DFT results

r2SCAN+rVV10 gives 1T-VS$_{2}$ (01$\bar{1}$3) (P$\bar{3}$m1) (S termination above V) a tensile surface stress averaged over directions of 0.5 N/m.